Computed values

Q: What does EAM (force field) give for AgAuPt3 [#2]?
A: The shear modulus (Hill average) is 49.19 GPa, the Young's modulus (Hill average) is 137.6 GPa, the highest zone-centre vibration of the computed cell is 200.4 cm⁻¹ and the energy of mixing from Au4Ag and Pt4Ag in the C2/m structure is 119.9 meV/atom.

Q: What does PET-MAD-S 1.6 (machine-learned potential) give for BaSr [Pm-3m]?
A: The shear modulus (Hill average) is 3.40 GPa, the Young's modulus (Hill average) is 8.79 GPa, the energy of mixing from Sr and Ba in the Im-3m structure is 5.525 meV/atom, the Poisson's ratio (Hill average) is 0.295, the longitudinal speed of sound in a polycrystal is 1.931 km/s and the transverse speed of sound in a polycrystal is 1.042 km/s.

Task: estimate the r2SCAN result for In3P2Sb [I-4m2].
Answer: shear modulus (Hill average) 28.94 GPa, Young's modulus (Hill average) 74.50 GPa, elastic constant C11 104.6 GPa, elastic constant C12 25.52 GPa, elastic constant C13 45.33 GPa and elastic constant C33 83.41 GPa

Q: What does GFN1-xTB (tight binding) give for SiGe [Pmma]?
A: The shear modulus (Hill average) is 39.24 GPa and the Young's modulus (Hill average) is 100.7 GPa.